Simulation summary

Calculations on Hf_In point defect close to the interface of amorphous HfO2 on amorphous In3GaZn2O8 (a-In3GaZn2O8 side of interface 1, d = 3.1 Å) with HISS (remark: one site in one model; shallow levels aren't counted) yield a stable defect charge from VBM to CBM of amorphous In3GaZn2O8 of 1 e.

Calculations on an O vacancy near the interface of amorphous Al2O3 on amorphous In3GaZn2O8 (2.1 Å into the amorphous Al2O3 from interface 2, at a site bonded to 2 Al) with HSE06 (remark: one site in one model; shallow levels aren't counted; a lower structure may be missing) yield a stable defect charge from VBM to CBM of amorphous In3GaZn2O8 of 2 e.